{"compound": "V₂ZrLi₃Se₆", "space_group": "C2/m", "method": "r²SCAN", "conduction-band effective mass along b [m_e]": 18, "electron effective mass at 4° from the a axis [m_e]": 18}
{"compound": "AcSeF", "space_group": "P6₃/mmc", "method": "r²SCAN", "effective mass of electrons in the (001) plane [m_e]": 0.41, "electron m* (∥ c) [m_e]": 0.37}
{"compound": "GaTl₃K₂Br₆", "space_group": "C2/m", "method": "r2SCAN+rVV10", "conduction-band effective mass along b [m_e]": 0.33, "electron m* (∥ c) [m_e]": 0.35, "conduction-band effective mass along the bc-plane normal [m_e]": 1.2}
{"compound": "SiSe2", "space_group": "Cmc21", "method": "r2SCAN+rVV10", "m_e* along a [m_e]": 0.17, "electron m* (∥ c) [m_e]": 0.42, "conduction-band effective mass along b [m_e]": 0.67}
{"compound": "V₂EuCa₂O₈", "space_group": "R3̄m", "method": "r²SCAN", "effective mass of electrons in the (001) plane [m_e]": 1.9, "electron m* (∥ c) [m_e]": 2.6}
{"compound": "GdCmZr2O7", "space_group": "Imma", "method": "r²SCAN", "conduction-band effective mass along b [m_e]": 0.71, "electron m* (∥ c) [m_e]": 0.72, "m_e* along a [m_e]": 0.74}
{"compound": "LaTiO3", "space_group": "R-3c", "method": "r2SCAN+U", "effective mass of electrons in the (001) plane [m_e]": 1.6, "electron m* (∥ c) [m_e]": 1.6}
{"compound": "CuIn2PSe2", "space_group": "I-4m2", "method": "r2SCAN+rVV10", "effective mass of electrons in the (001) plane [m_e]": 0.044, "electron m* (∥ c) [m_e]": 0.043}
{"compound": "MgKRbCl₄", "space_group": "I4mm", "method": "r2SCAN+rVV10", "effective mass of electrons in the (001) plane [m_e]": 0.41, "electron m* (∥ c) [m_e]": 0.45}
{"compound": "GaFeCl₆", "space_group": "Cm", "method": "r2SCAN+U+rVV10", "conduction-band effective mass along b [m_e]": 17}
{"compound": "Mg4VN4", "space_group": "P-1", "method": "r²SCAN", "electron effective mass m_e* at 9° to [11̄0] [m_e]": 1.6, "electron effective mass m_e* at 24° to [110] [m_e]": 5.2, "effective mass of electrons at an angle of 8° to the crystallographic c axis [m_e]": 12}
{"compound": "LiBH₃", "space_group": "C2/m", "method": "r²SCAN", "electron effective mass perpendicular to the ab plane [m_e]": 0.47, "conduction-band effective mass along b [m_e]": 0.58, "m_e* along a [m_e]": 1.0}
{"compound": "ZrSm₃Rb₃Se₈", "space_group": "R3̄m", "method": "r2SCAN+rVV10", "effective mass of electrons in the (001) plane [m_e]": 0.53, "electron m* (∥ c) [m_e]": 1.8}
{"compound": "Al₆MgO₁₀", "space_group": "Cm", "method": "r²SCAN", "m_e* along a [m_e]": 0.41, "conduction-band effective mass along b [m_e]": 0.42, "electron effective mass perpendicular to the ab plane [m_e]": 2.6}
{"compound": "CoLi₄O₄", "space_group": "P1̄", "method": "r2SCAN+U", "electron effective mass m_e* at 17° to [011̄] [m_e]": 24, "electron effective mass at 10° from the a axis [m_e]": 35}
{"compound": "Sr9H14O2", "space_group": "P-3", "method": "r²SCAN", "effective mass of electrons in the (001) plane [m_e]": 1.3, "electron m* (∥ c) [m_e]": 0.94}
{"compound": "ZrAsO4", "space_group": "Cm", "method": "r²SCAN", "electron effective mass m_e* at 18° to [101̄] [m_e]": 0.83, "conduction-band effective mass along b [m_e]": 0.97, "conduction-band effective mass along the [101] axis [m_e]": 5.3}
{"compound": "CuAgCa₂F₈", "space_group": "P1̄", "method": "r²SCAN", "conduction-band effective mass along the [11̄0] axis [m_e]": 6.5}
{"compound": "CuNd₂CsS₄", "space_group": "Cmcm", "method": "r2SCAN+rVV10", "m_e* along a [m_e]": 0.31, "conduction-band effective mass along b [m_e]": 0.95, "electron m* (∥ c) [m_e]": 1.8}
{"compound": "SnSr₂K₄P₄", "space_group": "Cc", "method": "r2SCAN+rVV10", "effective mass of electrons at an angle of 10° to the normal of the (100) plane [m_e]": 0.28, "conduction-band effective mass along b [m_e]": 0.32, "effective mass of electrons at an angle of 10° to the crystallographic c axis [m_e]": 0.39}
{"compound": "Na₃B₃O₈H₄", "space_group": "Cc", "method": "r²SCAN", "electron m* (∥ c) [m_e]": 0.49, "conduction-band effective mass along b [m_e]": 0.59, "conduction-band effective mass along the bc-plane normal [m_e]": 0.60}
{"compound": "C₁₇H₁₈N₂S₂", "space_group": "P1̄", "method": "r2SCAN+rVV10", "effective mass of electrons at an angle of 2° to the crystallographic c axis [m_e]": 1.9, "effective mass of electrons at an angle of 20° to the normal of the (100) plane [m_e]": 12, "electron effective mass m_e* at 21° to [110] [m_e]": 24}
{"compound": "C₉H₁₃NO₃S₂", "space_group": "Pmn2₁", "method": "r2SCAN+rVV10", "electron m* (∥ c) [m_e]": 1.4, "m_e* along a [m_e]": 3.5, "conduction-band effective mass along b [m_e]": 7.5}
{"compound": "Fe₄O₅F₃", "space_group": "P1̄", "method": "r2SCAN+U", "electron effective mass at 3° from the b axis [m_e]": 0.45, "effective mass of electrons at an angle of 4° to the normal of the (100) plane [m_e]": 3.0, "effective electron mass at 2° to the ab-plane normal [m_e]": 35}